At the HSE06 level, the complex formed by P replacing Si and an interstitial H atom (P_Si–H_i) in zirconium(IV) silicate (I41/amd) (most stable configuration of each charge state) (remark: not checked against measurements) shows a defect relaxation volume for q = 0 of 0.1 Å^3, a formation energy sensitivity to equibiaxial tensile strain in the (001) plane for the defect with charge 0, ∂E_form/∂ε of 9 meV/%, a strain sensitivity of the defect formation energy under [100] uniaxial tensile stress, signed minimum over orientations (q = 0) of -4 meV/% and a rate of change of the formation energy with uniaxial-stress tensile strain along [100], q = 0, highest value over orientations of 13 meV/%.
At the r2SCAN level, the complex formed by Ba replacing Hf and Nb replacing Hf (Ba_Hf–Nb_Hf) in m-hafnium(IV) oxide (most stable configuration of each charge state) (remark: not checked against measurements) shows a charge-state -2 relaxation volume, Fermi level pinned to the valence band edge of 18.3 Å^3 and a ΔV_rel (q = -2, EF = EC) of 16.5 Å^3.
At the r2SCAN level, the complex formed by substitutional Be and substitutional N (Be_C–N_C) in diamond (carbon) (most stable configuration of each charge state) shows a charge-state -1 relaxation volume, Fermi level pinned to the valence band edge of 3.1 Å^3, a ΔV_rel (q = -1, EF = EC) of 2.2 Å^3, a sensitivity of the defect formation energy to biaxial tensile strain in the (001) plane, charge state -1, electron chemical potential at the VBM of -155 meV/%, a minimum ∂E_form/∂ε over orientations, uniaxial tension along [110] with lateral relaxation, charge state -1, Fermi level at Ev of -82 meV/% and a maximum strain derivative of the defect formation energy over orientations, uniaxial tension along [110], charge state -1, Fermi level at the VBM of -71 meV/%.
At the HSE06 level, an interstitial Pd atom (Pd_i) in baddeleyite (zirconium(IV) oxide) (most stable configuration on the diffusion path) (remark: not checked against measurements) shows a charge-state +2 relaxation volume, Fermi level pinned to the valence band edge of 10.7 Å^3 and a ΔV_rel (q = +2, EF = EC) of 9.6 Å^3.
According to r2SCAN, the complex formed by Cl replacing O and La replacing Al (Cl_O–La_Al) in sapphire (aluminum(III) oxide) (most stable configuration of each charge state) (remark: not checked against measurements) has a charge-state +1 relaxation volume, Fermi level pinned to the valence band edge of 29.2 Å^3, a ΔV_rel (q = +1, EF = EC) of 37.2 Å^3, a sensitivity of the defect formation energy to biaxial tensile strain in the (001) plane, charge state +1, electron chemical potential at the VBM of -793 meV/%, a minimum ∂E_form/∂ε over orientations, uniaxial tension along [100] with lateral relaxation, charge state +1, Fermi level at Ev of -294 meV/% and a maximum strain derivative of the defect formation energy over orientations, uniaxial tension along [100], charge state +1, Fermi level at the VBM of -263 meV/%.
At the DD-r2SCAN level, the complex formed by Ga replacing Si and S replacing O (Ga_Si–S_O) in low quartz (silicon(IV) oxide) (most stable configuration of each charge state) (remark: depends on the cell's size; not checked against measurements) shows a charge-state +1 relaxation volume, Fermi level pinned to the valence band edge of -8.3 Å^3, a ΔV_rel (q = +1, EF = EC) of 12.4 Å^3, a sensitivity of the defect formation energy to biaxial tensile strain in the (001) plane, charge state +1, electron chemical potential at the VBM of -21 meV/%, a minimum ∂E_form/∂ε over orientations, uniaxial tension along [100] with lateral relaxation, charge state +1, Fermi level at Ev of -82 meV/% and a maximum strain derivative of the defect formation energy over orientations, uniaxial tension along [100], charge state +1, Fermi level at the VBM of 36 meV/%.
According to r2SCAN, Sc replacing Si (Sc_Si) in 3C-carborundum (most stable configuration of each charge state) (remark: the spin is unsure; not checked against measurements) has a charge-state +1 relaxation volume, Fermi level pinned to the valence band edge of 9.3 Å^3, a ΔV_rel (q = +1, EF = EC) of 8.9 Å^3, a (dE_f/dε_∥)_min over orientations, (001) biaxial strain, tension positive, q = +1, EF = E_VBM of -189 meV/%, a max. slope of formation energy vs. (001) biaxial tensile strain across orientational variants of the defect, q = +1, EF = VBM of -174 meV/%, a minimum ∂E_form/∂ε over orientations, uniaxial tension along [110] with lateral relaxation, charge state +1, Fermi level at Ev of -105 meV/% and a maximum strain derivative of the defect formation energy over orientations, uniaxial tension along [110], charge state +1, Fermi level at the VBM of -92 meV/%.
At the r2SCAN level, the complex formed by Ga replacing Mg and Ga replacing Mg (Ga_Mg–Ga_Mg) in rock-salt magnesium monoxide (most stable configuration of each charge state) (remark: not checked against measurements) shows a defect relaxation volume for q = 0 of 12.3 Å^3, a minimum dE_f/dε over defect orientations for biaxial tensile strain in the (001) plane, charge state 0 of -178 meV/%, a (dE_f/dε_∥)_max over orientations, (001) biaxial strain, tension positive, q = 0 of -175 meV/%, a strain sensitivity of the defect formation energy under [110] uniaxial tensile stress, signed minimum over orientations (q = 0) of -102 meV/% and a rate of change of the formation energy with uniaxial-stress tensile strain along [110], q = 0, highest value over orientations of -63 meV/%.
At the r2SCAN level, the complex formed by As replacing Ge and Si replacing Ge (As_Ge–Si_Ge) in rutile germanium(IV) oxide (most stable configuration of each charge state) (remark: not checked against measurements) shows a charge-state +1 relaxation volume, Fermi level pinned to the valence band edge of -5.2 Å^3, a ΔV_rel (q = +1, EF = EC) of 3.1 Å^3, a sensitivity of the defect formation energy to biaxial tensile strain in the (001) plane, charge state +1, electron chemical potential at the VBM of 64 meV/% and a formation energy strain slope, uniaxial tension ∥ [100], q = +1, EF − E_VBM = 0 of 17 meV/%.
At the DD-r2SCAN level, Be on In's site next to O on P's site in zinc-blende InP (F-43m) (in its lowest form at each charge) shows a defect relaxation volume for q = 0 of -31.0 Å^3, a formation energy sensitivity to equibiaxial tensile strain in the (001) plane for the defect with charge 0, ∂E_form/∂ε of 125 meV/%, a strain sensitivity of the defect formation energy under [110] uniaxial tensile stress, signed minimum over orientations (q = 0) of 20 meV/% and a rate of change of the formation energy with uniaxial-stress tensile strain along [110], q = 0, highest value over orientations of 104 meV/%.
According to DD-r2SCAN, the complex formed by La replacing Hf and Ta replacing Hf (La_Hf–Ta_Hf) in ordered Hf0.5Zr0.5O2 (Pc) (ordered alloy, lowest-energy configuration for each charge state) (remark: not checked against measurements) has a defect relaxation volume for q = 0 of 10.7 Å^3, a formation energy sensitivity to equibiaxial tensile strain in the (001) plane for the defect with charge 0, ∂E_form/∂ε of -213 meV/% and a strain derivative of the defect formation energy under uniaxial tension along [100], charge state 0 of -64 meV/%.
At the r2SCAN level, one helium atom captured by a single vacancy in palladium (Fm-3m) (helium with 12 Pd in its first coordination shell) (remark: run without spin, though r2SCAN would give the crystal moments; rough, from a coarse k-mesh) shows a defect relaxation volume of -2.2 Å^3.
At the r2SCAN level, C at a vacancy of Au near Au on Al's site in AuAl intermetallic (P21/m) (replacing one 2e Al atom whose nearest neighbor is Au at 2.59 Å, cell with β = 92°) (remark: may depend on the cell's size) shows a defect relaxation volume (240-site supercell) of -0.7 Å^3, a nearest defect atom–Al distance of 1.98 angstrom and a Bader charge of the C defect atom of -3.13 e.
According to r2SCAN, the complex formed by an interstitial N atom and the Al vacancy (N_i–V_Al) in Al8Mo3 intermetallic (C2/m) (Al vacancy at the 4i site, nearest neighbor Mo at 2.55 Å, β = 101°) has a defect relaxation volume (220-site supercell) of 1.4 Å^3, a nearest defect atom–Mo distance of 1.90 angstrom and a N–vacancy-centre distance of 1.86 angstrom.
At the HSE06 level, Sc on Ga's site next to interstitial F in wurtzite GaN (P63mc) (in its lowest form at each charge) (remark: not checked against measurements) shows a charge-state -1 relaxation volume, Fermi level pinned to the valence band edge of 13.5 Å^3, a ΔV_rel (q = -1, EF = EC) of 7.4 Å^3, a sensitivity of the defect formation energy to biaxial tensile strain in the (001) plane, charge state -1, electron chemical potential at the VBM of -256 meV/%, a minimum ∂E_form/∂ε over orientations, uniaxial tension along [100] with lateral relaxation, charge state -1, Fermi level at Ev of -90 meV/% and a maximum strain derivative of the defect formation energy over orientations, uniaxial tension along [100], charge state -1, Fermi level at the VBM of -82 meV/%.
According to r2SCAN, the complex formed by substitutional C and substitutional Sn (C_Ge–Sn_Ge) in diamond-cubic germanium (Fd-3m) (most stable configuration of each charge state) has a defect relaxation volume for q = 0 of -16.1 Å^3, a formation energy sensitivity to equibiaxial tensile strain in the (001) plane for the defect with charge 0, ∂E_form/∂ε of 94 meV/%, a strain sensitivity of the defect formation energy under [110] uniaxial tensile stress, signed minimum over orientations (q = 0) of 42 meV/% and a rate of change of the formation energy with uniaxial-stress tensile strain along [110], q = 0, highest value over orientations of 50 meV/%.